Simulation summary

Formula	System	Functional	Remark	ΔEB(O 1s) with respect to the pristine-film O average [eV]
a-InGaZnO4 at a low density of 5.24 g/cm³	O atom (neighbours Zn at 1.90 Å (which has 3 O), Ga at 1.96 Å (5 O), In at 2.23 Å (5 O), In at 2.49 Å (5 O); 3.26 Å from the defect) at an O vacancy (charge +2; the missing O was bonded to 1 Ga and 2 Zn; nearest metals Zn at 2.1 Å, Zn at 3.1 Å, Zn at 3.3 Å, Zn at 3.4 Å and In at 3.4 Å)	r²SCAN ΔSCF	not checked against measurements; a learned potential made the glass; includes a lasting rearrangement of the glass; without the cell's charged background, about 0.2 eV higher per unit of positive charge	0.38